Simulation summary

Within r2SCAN+rVV10, the reaction B-O + NH3 → B-NH2 + H-O of one molecule with one B-O bond in BPSG with an atomic ratio B:P:Si = 3:2:14 (modeled as Si₂₈B₆P₄O₇₅) (at one 1.36 Å bond picked as typical, with the attacked B bonded to 3 O, and the leaving O to 1 B and 1 Si at an angle of 127° to the bond) (remark: this method missed its lab check on reaction energies; the glass is a bond-switching model) is found to have a free energy of reaction (each gas at 1 bar, 25 °C) of 0.50 eV, a free energy of reaction (each gas at 1 bar, 400 °C) of 1.07 eV and a free energy of reaction (each gas at 1 bar, 900 °C) of 1.78 eV.
The reaction Si-H + HCl → Si-Cl + H2 of one molecule with one Si-H bond in hydrogenated a-SiC containing 42 atom % H (Si₄₀C₄₄H₆₀ supercell) (at one 1.48 Å bond picked as typical, with the attacked Si bonded to H at 1.48, C at 1.92, C at 1.93 and C at 2.03 Å, and the leaving H to 1 Si) was studied in r2SCAN+rVV10 (remark: this method missed its lab check on reaction energies; the glass is a bond-switching model), where its free energy of reaction (each gas at 1 bar, with the by-product removed to the gas, 25 °C) equals -0.10 eV, its free energy of reaction (each gas at 1 bar, with the by-product removed to the gas, 400 °C) equals 0.00 eV and its free energy of reaction (each gas at 1 bar, with the by-product removed to the gas, 900 °C) equals 0.10 eV.